Calculated properties

TaFePt2 (space group I4/mmm), V_{Fe}^{0} defect, supercell size: 36 atoms / GGA-PBEsol / density of electronic states g(E) within roughly 0.4 eV on either side of the Fermi level: 0.598 states/eV per atom / spin polarization P close to the Fermi level: -40.39 % / net spin magnetic moment per cell: 17.23 Bohr magnetons / largest local magnetic moment (spin contribution): 2.308 Bohr magnetons
Ag3AuSe2 (space group R32), Cd_{Au} defect, 1 out of 4 / r²SCAN / cell parameter a: 7.350 angstrom / c-axis length: 8.633 angstrom / average distance from the dopant site to its 2 nearest neighbors: 2.600 angstrom / lattice volume change on a per-atom basis: 0.660 %